Computed values

Q: What does DFT (r2SCAN) give for Hf5Pd (space group Cmmm)?
A: The ΔEf is -0.15 eV/atom.

Q: What does DFT (PBEsol) give for ordered Mg0.5Cd0.5Zn2Rh4Ge (space group I4/mmm)?
A: The ΔEf is -0.48 eV/atom.

Task: estimate the hybrid DFT (HSE06) result for Fe2Co2Pd3 (space group R3m) (remark: doubtful: it includes the strain energy of another functional's geometry).
Answer: ΔEf -0.17 eV/atom

Task: estimate the optPBE-vdW result for ordered Mg0.25Zn0.75Se (space group C2/m).
Answer: ΔEf -0.65 eV/atom

Task: estimate the DFT (PBEsol) result for Ti4RuFe3 (space group I4/mmm) (I4/mmm site ordering, fraction of unlike pairs = 42%).
Answer: ΔEf -0.53 eV/atom

Q: What does WC give for FePdSe4 (space group P21/c) (remark: doubtful: it includes the strain energy of another functional's geometry)?
A: The ΔEf is -0.36 eV/atom.

Q: What does hybrid DFT (HSE06) give for Mg4AlGaO7 (space group P63/mmc) (remark: doubtful: it includes the strain energy of another functional's geometry)?
A: The ΔEf is -2.62 eV/atom.

Q: What does DFT (PBEsol) give for MnFe11Pt2Pd2 (space group Amm2)?
A: The ΔEf is 0.04 eV/atom.

Task: estimate the DFT (r2SCAN) result for Mo2WMn6Si3 (space group C2/m).
Answer: ΔEf -0.07 eV/atom

Q: What does r2SCAN+SOC give for Ca5Mg (space group C2/m)?
A: The ΔEf is 0.00 eV/atom.

Q: What does r2SCAN+D4 give for TeAs2 (space group P-3m1)?
A: The ΔEf is 0.05 eV/atom.

Task: estimate the BLYP result for FeCo2Rh (space group I-4m2) (remark: doubtful: it includes the strain energy of another functional's geometry).
Answer: ΔEf 0.10 eV/atom

Task: estimate the DFT (PBEsol) result for MnFeCo4Ga2 (space group R3m) (R3m site ordering, fraction of unlike pairs = 75%).
Answer: ΔEf -0.22 eV/atom

Task: estimate the MACE-MPA-0 (machine-learned potential) result for FePt6Pd (space group P4/mmm).
Answer: ΔEf -0.14 eV/atom

Task: estimate the HSE06+D3(BJ) result for C16H4Cl4As4 (space group P-1) (remark: doubtful: it includes the strain energy of another functional's geometry).
Answer: ΔEf 0.28 eV/atom

Q: What does MACE-MPA-0 (machine-learned potential) give for GeSi4C (space group P3m1) (remark: doubtful: it includes the strain energy of another functional's geometry)?
A: The ΔEf is 0.37 eV/atom.